Computed values

RS-DDH predicts that Cs3AgO (P63/mmc) has a calculated band gap of 2.65 eV.
r2SCAN gives the (001) surface of NaPoSe₂ (I4₁/amd, tetragonal) (11.9 Å thick film) a mean distance to the nearest neighbour of 2.820 Å, a distance between the film's outermost nuclei of 9.292 Å and a shortest distance between two atoms of 2.650 Å.
vdW-DF2 gives a neutral Zr-on-Hf antisite (site 2 of 2) in Hf4ZrTiN6 (P3) (36-atom cell) a density of states within about 0.4 eV of the Fermi level of 0.293 states/eV per atom.
PBEsol predicts that Mn substituting for V in VIr3 (Pm-3m) (1 in 8) has a lattice constant a of 3.793 Å, a mean distance from the doped site to its 12 nearest neighbours of 2.692 Å and a change in volume per atom of -0.069 %.
r2SCAN predicts that Zn₂Al₂InMnS₈ (C2/m, monoclinic) has a mean distance from In to its 6 nearest neighbours of 2.574 Å and a mean distance from Al to its 6 nearest neighbours of 2.429 Å.
rVV10 predicts that Bi incorporated on the Si sublattice (Bi_Si) in hexagonal yttrium disilicide (1/16 substitution) (remark: doubtful: it includes the strain energy of another functional's geometry) has a substitution energy of 1.75 eV.
MACE-MPA-0 (machine-learned potential) predicts that Cu₆AsPS₄Se₄ (Amm2, orthorhombic) has a volume of 19.8 Å³ per atom.
r²SCAN+D3(BJ)-ATM predicts that Cl incorporated on the O sublattice (Cl_O) in ScAl₂CNO (R-3m, rhombohedral) (1/8 substitution) (remark: doubtful) has a net spin moment of the cell of 0.000 μB and a largest spin moment on one atom of 0.000 μB.